First-principles data

Formula & Space group & Theory & Energy offset between the first and second valence bands [eV] \\
\hline
Ac$_{2}$UAs$_{2}$N$_{2}$ & C2/m & r2SCAN & 0.52 \\
C16H16Cl2N4O6 & P-1 & r2SCAN+rVV10 & 0.09 \\
BiGaSe3 & P21/m & r2SCAN+rVV10 & 0.18 \\
Tl$_{2}$MgO$_{4}$ & Imma & r2SCAN & 0.00 \\